First-principles data

compound, space group, theory, mean distance from the O site to its first shell of neighbours [Å]
MnCr2O4, C2/m, GGA-PBEsol, 2.046
SnPO3, "P21/c, monoclinic", GGA-PBE, 1.545